First-principles data

* amorphous InGaZnO4 of low density (5.53 g/cm³), O atom (bonded to 2 In and 1 Ga; to 2 In and 2 Ga without the defect; 2.53 Å from the defect) at an O vacancy (charge +2; the missing O was bonded to 1 In and 2 Ga; nearest metals In at 2.1 Å, Ga at 2.6 Å, Ga at 2.6 Å, In at 3.3 Å and Zn at 3.4 Å): HSE06 on r2SCAN geometries (remark: such values missed their lab check; a learned potential made the glass) ¹⁷O quadrupolar coupling constant C_Q 5.71 MHz